Calculated properties

crystal  symmetry  case  functional  remark  result
chalcopyrite Ga0.5Al0.5As  -  -  r²SCAN  -  magnetic moment 0.00 μB per atom
(001) CsCu4S3 surface  No. 123  -  r2SCAN+rVV10  -  E_surf 0.49 J/m2
LiAl3B8  No. 191  spin-orbit: if heavy  r²SCAN  -  ω_log 56.0 meV; clean-limit London penetration depth (r2SCAN, with any spin-orbit correction) 39 nm; r2SCAN superconducting coherence length in the clean limit, including any spin-orbit correction 956 nm; relative spread of the superconducting gap over the Fermi surface (r2SCAN, with any SOC correction) 282 %; λ⟨ω²⟩ (r2SCAN, with any SOC correction) 2190 meV²
RbWSbO6  No. 46  -  r²SCAN  -  magnetic moment 0.00 μB per atom
Ti3BeB5  No. 155  spin-orbit: if heavy  r²SCAN  -  minimum over directions of the phonon-limited resistivity ρ at 300 K (r2SCAN, with SOC correction if any) 6.49 μΩ-cm; r2SCAN electrical resistivity anisotropy ratio (max/min, including any SOC correction) 1.14; ρph(77 K) from Ziman's formula (r2SCAN, with any SOC correction) 0.20 μΩ-cm; phonon-limited temperature coefficient of resistivity α (300 K) 0.536 % per K; Drude relaxation time at 300 K (r2SCAN, with any spin-orbit correction) 27.7 fs; plasma frequency (r2SCAN, with any SOC correction) 5.11 eV
(201) Sc4Se3S2 surface  No. 12  -  r2SCAN+rVV10  -  workfunction 3.82 eV
Ag2CuPO4  No. 1  -  r2SCAN+rVV10  -  atomic volume 12.5 Å^3/atom
HgZn10Pb  No. 141  -  r²SCAN  -  density 8.92 g/cm3; cohesive energy Ec 1.45 eV atom⁻¹; DOS(EF) 0.203 per eV per atom
In2SnTe3  P3m1  -  r2SCAN+rVV10  -  atomic volume 35.3 Å^3/atom
W2Si3O12  No. 167  -  r²SCAN  -  formation energy -2.63 eV atom⁻¹
Tl2ReTcS4  No. 1  -  a learned potential, on a structure that the potential relaxed and DFT didn't  -  volume after relaxation with a machine-learning interatomic potential instead of DFT 22.33 Å^3/atom; MLIP formation energy (MLIP-relaxed structure, no DFT relaxation) -0.508 eV atom⁻¹; energy relative to competing phases from a machine-learning potential, on a geometry optimized with the potential but not with DFT 21 meV/atom
BaZnGe3  No. 107  -  anisotropic Eliashberg theory in r2SCAN  -  superconducting transition temperature from anisotropic Eliashberg theory in r2SCAN, including any correction for spin-orbit coupling 2.0 K
alpha-mercurous molybdate  No. 15  -  r2SCAN with independent particles and HSE06's gap  -  Abbe number Vd 7.8; polarization-dependent absorption edge shift 0.30 eV; high-frequency dielectric constant ε∞ in the independent-particle approximation 6.09; photovoltaic efficiency limit for an absorber thickness of 500 nm 6.9 %; optical absorption coefficient α at 589 nm 0.00 per μm
Li2MgHfNb2W3O18  No. 1  -  r²SCAN  -  density 6.44 g/cm3; E_hull (compound itself excluded from the hull) 43 meV/atom; cohesive energy Ec 6.37 eV atom⁻¹
ordered CdSe0.25S0.75  No. 160  -  r2SCAN+rVV10  -  magnetic moment 0.00 μB per atom
MnPdPt2O6  Cmmm  (310) surface  r2SCAN+U  may be polar  E_surf 1.64 J/m2